[HSE06] Ba2PbF6 [No. 71], (001) surface plane, film 19.2 angstroms in thickness: avg. NN distance rNN = 2.587 Å, vertical distance between the film's topmost and bottommost nuclei = 17.05 Å, separation of the closest pair of atoms = 2.519 Å
[r2SCAN+SOC] Ca3RhCu [No. 59] (remark: doubtful): N(E) within ~0.2 eV of EF = 0.509 states/eV per atom
[HSE03+SOC] BaMgAgGa [No. 160], (11-20) surface plane, film 7.0 angstroms in thickness: workfunction = 3.44 eV
[r2SCAN] Ba2CaBiO6 [No. 148], (11-20) surface plane, film 6.1 angstroms in thickness: workfunction = 5.83 eV